First-principles data

We ran HSE06 on r2SCAN geometries on an In atom (neighbours O at 2.05, 2.07, 2.10, 2.21 and 2.23 Å; nearest metal Ga at 2.91 Å; 3.51 Å from the defect) at interstitial H (charge 0; as H on metal; nearest metals Zn at 1.6 Å, In at 2.1 Å, Zn at 3.2 Å, In at 3.5 Å and Ga at 3.6 Å) in InGaZnO4 in a low-density amorphous state at 4.75 g/cm³ (remark: a learned potential made the glass; the structure isn't a minimum in HSE06; this method's Ga and In couplings were 30 to 70% too small in two measured radicals; the isotropic part lacks core polarization; this form is never the stable one in HSE06) and found that its ¹¹⁵In isotropic hyperfine coupling constant is -35.7 MHz, its principal ¹¹⁵In hyperfine coupling constant of least magnitude is -34.8 MHz, its second-strongest principal hyperfine coupling to the indium-115 nucleus is -35.1 MHz and its ¹¹⁵In hyperfine coupling tensor principal component (largest in magnitude) is -37.2 MHz.